Simulation summary

Sc2InHf2N3 (scandium indium hafnium nitride) (P6_3/mmc, hexagonal), (0001) surface plane by r2SCAN → surface energy γ 1.60 J/m2
intermetallic HfMnNi6 (P6_3/mmc, hexagonal) by r2SCAN → maximum magnetic moment on an individual atom 3.68 μ_B, Js 0.66 T, absolute value of the spin polarization at EF 9 %, magnetic energy difference ΔE = E_other − EFM (lowest-energy other order) 146 meV per magnetic atom